| Formula | Space group | System | Theory | Surface energy [J/m^2] |
|---|---|---|---|---|
| Mn2VGe | Fm-3m | (110) surface | r2SCAN | 1.5 |
| (112) FePd5As surface | P4/mmm, #123 | - | r2SCAN | 1.4 |